Computed values

At the r²SCAN+rVV10 level, Al(SeO3)Br·6H2O in R3c, #161 shows a total magnetic moment per atom of 0.00 Bohr magnetons per atom.
According to PBE, KVNiAs2 in I-4m2, #119 has a total magnetic moment per atom of 0.00 Bohr magnetons per atom.